Simulation summary

Compound & Space group & Method & Total magnetic moment per atom [μB per atom] \\
\hline
PbMnCl$_{6}$ & C2/c & r2SCAN+U+rVV10 & 0.38 \\
K$_{3}$FeAs$_{2}$O$_{6}$ & P-3m1 & r2SCAN+U & 0.00 \\
WCo$_{2}$ & P6$_{3}$/mmc & DFT-r2SCAN & 1.15 \\
Ba$_{6}$In$_{2}$O & P2$_{1}$/c & DFT-r2SCAN & 0.10 \\